DFT results

The etch step (*Si)2(*SiH)SiH + HCl(g) → (*Si)2SiHCl + *SiH2 (HCl breaking the Si-Si dimer bond; doped with P; P in place of a subsurface Si, two bonds from the site) on H-terminated Si(100)-(2×1) (one H per dimer atom) (in-plane cell area of 1.18 nm²) was studied in r²SCAN+rVV10, where its change Δp in the outward component of the cell's electric dipole moment from the starting surface to the activated complex equals -0.69 e Å, its Hirshfeld atomic charge q(Cl) of the reacting atom at the TS equals -0.21 e and its Hirshfeld atomic charge q(H) of the reacting atom at the TS equals -0.03 e.
The etch step (*O)3Si(SH) + HCl(g) → (*O)3SiCl + H2S(g) (HCl replacing SH) on OH-terminated SiO2(101) (α-cristobalite, single silanols, 4.9 OH nm⁻²) (in-plane cell area of 1.63 nm²) was studied in r²SCAN+rVV10, where its outward dipole difference per cell, μ_final − μ_initial, between the surfaces after and before the step, with any gaseous product desorbed equals 0.12 e Å.